FeNi$_5$W$_2$ in I4/mmm, #139 / r2SCAN meta-GGA / polycrystalline shear wave velocity: 2.657 km s⁻¹ / Debye temperature from elastic wave velocities: 392.9 K
NbV$_3$Cu$_8$ in C2/m, #12 / PET-OMat-S (machine-learned potential) / polycrystalline shear wave velocity: 2.460 km s⁻¹ / Debye temperature from elastic wave velocities: 353.4 K
CoNi$_3$Ag$_2$Al$_6$ in I4mm, #107 / r2SCAN meta-GGA / polycrystalline shear wave velocity: 3.030 km s⁻¹ / Debye temperature from elastic wave velocities: 428.1 K
ordered ZrTa$_2$MoSi$_{1.5}$Ge$_{0.5}$ in C2, #5 / PET-OMAD-S (machine-learned potential) / polycrystalline shear wave velocity: 2.906 km s⁻¹ / Debye temperature from elastic wave velocities: 380.4 K
CsNa2H2F in Immm / GGA-PBEsol / polycrystalline shear wave velocity: 2.117 km s⁻¹ / Debye temperature from elastic wave velocities: 265.4 K
ordered Ba$_{1.5}$Sr$_{2.5}$CaZn in Imm2, #44 / PET-OMat-S (machine-learned potential) / polycrystalline shear wave velocity: 1.601 km s⁻¹ / Debye temperature from elastic wave velocities: 147.3 K
MnWIr6 in P-6m2 / PET-OMat-S (machine-learned potential) (remark: not the ground state) / polycrystalline shear wave velocity: 2.746 km s⁻¹ / Debye temperature from elastic wave velocities: 374.4 K
ordered AlAs$_{0.25}$P$_{0.75}$ in Pm$\bar{3}$m, #221 / DFT-LDA / polycrystalline shear wave velocity: 3.688 km s⁻¹ / Debye temperature from elastic wave velocities: 484.8 K
K$_2$SrZn$_2$SeS$_3$ in Cm, #8 / SevenNet-0+D3(BJ) (machine-learned potential) / polycrystalline shear wave velocity: 1.949 km s⁻¹ / Debye temperature from elastic wave velocities: 220.8 K
NaLi$_2$Lu$_3$Rh$_3$Sb$_3$ in Imm2, #44 / GGA-PBEsol / polycrystalline shear wave velocity: 2.360 km s⁻¹ / Debye temperature from elastic wave velocities: 301.4 K
La$_2$PTe in Pmmn, #59 / HSE06 hybrid DFT / polycrystalline shear wave velocity: 2.516 km s⁻¹ / Debye temperature from elastic wave velocities: 266.2 K
ordered BaTa$_{2.5}$Nb$_{1.5}$O$_6$ in Fmmm, #69 / SevenNet-l3i5 (machine-learned potential) / polycrystalline shear wave velocity: 2.913 km s⁻¹ / Debye temperature from elastic wave velocities: 406.8 K
Yb$_2$Co$_3$NiSi$_4$ in C222, #21 / MACE-MPA-0 (machine-learned potential) / polycrystalline shear wave velocity: 2.881 km s⁻¹ / Debye temperature from elastic wave velocities: 387.8 K
Cd$_4$Zn$_2$SeS$_3$Te$_2$ in Cm, #8 / Stillinger-Weber (force field) / polycrystalline shear wave velocity: 2.394 km s⁻¹ / Debye temperature from elastic wave velocities: 268.0 K
Mg$_4$NiPtS$_8$ in C2/m, #12 / MACE-MPA-0 (machine-learned potential) / polycrystalline shear wave velocity: 1.987 km s⁻¹ / Debye temperature from elastic wave velocities: 245.2 K
ordered CoSi$_{1.5}$Ge$_{0.5}$ in Pn$\bar{3}$m, #224 / PET-OMat-S (machine-learned potential) / polycrystalline shear wave velocity: 3.353 km s⁻¹ / Debye temperature from elastic wave velocities: 469.8 K
CaLaCo4P4 in P4/mmm / GGA-PBEsol / polycrystalline shear wave velocity: 3.405 km s⁻¹ / Debye temperature from elastic wave velocities: 462.6 K
ordered Sc$_2$Si$_{0.5}$Ge$_{0.5}$O$_5$ in I$\bar{4}$m2, #119 / MACE-MPA-0 (machine-learned potential) / polycrystalline shear wave velocity: 4.742 km s⁻¹ / Debye temperature from elastic wave velocities: 667.0 K
LaY$_3$Ru$_4$Pb$_4$Si$_4$ in Cm, #8 / PET-OMat-S (machine-learned potential) / polycrystalline shear wave velocity: 2.051 km s⁻¹ / Debye temperature from elastic wave velocities: 245.5 K
Hf$_6$ZrNbN$_8$ in C2, #5 / PET-OMat-S (machine-learned potential) / polycrystalline shear wave velocity: 3.255 km s⁻¹ / Debye temperature from elastic wave velocities: 476.5 K
ordered La$_2$Cu$_4$GeSb$_{0.5}$P$_{2.5}$ in Fmm2, #42 / MACE-MPA-0 (machine-learned potential) / polycrystalline shear wave velocity: 2.408 km s⁻¹ / Debye temperature from elastic wave velocities: 306.6 K
Au$_3$Al$_3$Se$_5$S in Cm, #8 / MACE-MPA-0 (machine-learned potential) / polycrystalline shear wave velocity: 1.729 km s⁻¹ / Debye temperature from elastic wave velocities: 204.2 K
Cu$_8$TiPt$_2$ in Cm, #8 / EAM (force field) / polycrystalline shear wave velocity: 1.885 km s⁻¹ / Debye temperature from elastic wave velocities: 273.9 K
MnCo$_3$Ni$_4$Al$_8$ in I4/mmm, #139 / r2SCAN meta-GGA (remark: doubtful) / polycrystalline shear wave velocity: 3.902 km s⁻¹ / Debye temperature from elastic wave velocities: 565.4 K
BaYbLuNiO$_5$ in Imm2, #44 / MACE-MPA-0 (machine-learned potential) / polycrystalline shear wave velocity: 2.399 km s⁻¹ / Debye temperature from elastic wave velocities: 337.9 K
ZrNbMn$_4$ in P$\bar{3}$m1, #164 / GGA-PBEsol / polycrystalline shear wave velocity: 2.617 km s⁻¹ / Debye temperature from elastic wave velocities: 372.1 K
ordered Ba$_{0.75}$Sr$_{0.25}$PdTe in C2, #5 / MACE-MPA-0 (machine-learned potential) / polycrystalline shear wave velocity: 1.756 km s⁻¹ / Debye temperature from elastic wave velocities: 188.1 K
TiV$_3$Pd$_8$ in C2/m, #12 / SevenNet-0 (machine-learned potential) / polycrystalline shear wave velocity: 1.948 km s⁻¹ / Debye temperature from elastic wave velocities: 266.7 K
Y2VAsO8 in I-4 / PET-MAD-S 1.6 (machine-learned potential) / polycrystalline shear wave velocity: 3.722 km s⁻¹ / Debye temperature from elastic wave velocities: 544.4 K
NbV$_3$As$_4$Te$_4$ in C2, #5 / PET-OMat-S (machine-learned potential) / polycrystalline shear wave velocity: 2.918 km s⁻¹ / Debye temperature from elastic wave velocities: 355.4 K
TaMoRuCo4Rh in Amm2 / MACE-MPA-0 (machine-learned potential) / polycrystalline shear wave velocity: 3.018 km s⁻¹ / Debye temperature from elastic wave velocities: 429.0 K
Sr$_2$B$_4$SnPbS$_{12}$ in P$\bar{1}$, #2 / SevenNet-l3i5+D3(BJ) (machine-learned potential) / polycrystalline shear wave velocity: 1.905 km s⁻¹ / Debye temperature from elastic wave velocities: 225.7 K